Simulation summary

| Crystal | System | Theory | Remark | Maximum restoring force on the departing fragment [eV/Å] | Elevation gain of the outgoing fragment where the pull-back force peaks [angstrom] |
|---|---|---|---|---|---|
| AlN(0001) with 3/4 ML NH₂ and 1/4 ML NH₃ on the Al top layer | recoil ejection of Al(NH2) from the surface, one trajectory at 0 K in a 1.00 nm² cell, Al(NH₂) recoiling as a unit along the outward normal with 13.92 eV, with 3 Al-N bonds to the surface and Al 2.42 Å under the highest atom, departing fragment: kicked atoms with clinging ligands, less any broken away | r2SCAN molecular dynamics | may be off, as the trajectory didn't conserve energy well | 7.04 | 1.01 |
| Si(100)-(2×1), with one H on each dimer atom, then modified (H replaced by I: 3.4 per nm²) | recoil ejection of SiI from the surface, kick along the outward normal to the group SiI as a whole, which has 3 Si-Si bonds to the surface and whose Si lies 2.27 Å below the highest atom, 1.18 nm² cell at 0 K, one trajectory after a recoil of 31.27 eV, the departing fragment being the kicked atoms with any ligands that hung on them, less any that have broken away | r2SCAN molecular dynamics | - | 4.56 | 1.23 |
| F-modified W(110) (7.1 F nm⁻² added to the bare surface) | recoil ejection of W from the surface, kick along the outward normal to the W atom, which has 10 W-W and 2 W-F bonds to the surface and lies 1.55 Å below the highest atom, 0.85 nm² cell at 0 K, one trajectory after a recoil of 11.98 eV, the departing fragment being the kicked atoms with any ligands that hung on them, less any that have broken away | r2SCAN molecular dynamics | - | 6.53 | 0.63 |
| rearranged form of bare monoclinic HfO2(001), then modified (O replaced by 2 F: 2.8 per nm²) | recoil ejection of HfF from the surface, kick along the outward normal to the group HfF as a whole with ligands that it shared with its neighbours, which has 4 Hf-O, 1 Hf-F and 1 F-Hf bonds to the surface and whose Hf lies 1.21 Å below the highest atom, 1.06 nm² cell at 0 K, one trajectory after a recoil of 21.16 eV, the departing fragment being the kicked atoms with any ligands that hung on them, less any that have broken away | r2SCAN molecular dynamics | - | 6.62 | 1.79 |
| a-InGaZnO₄ with each replaced O exchanged for 2 Br, 3.4 per nm², starting from the bare surface | recoil ejection of InBr from the surface, outward normal recoil of the entire InBr group, E = 8.879 eV (3 In-O + 2 In-Br bonds to the substrate, In depth 1.86 Å from the topmost atom), 1.16 nm² lateral cell, 0 K, 1 trajectory, ejected fragment = kicked atoms + ligands carried along − any that split off | r2SCAN molecular dynamics | a learned potential made the glass | 3.40 | 1.05 |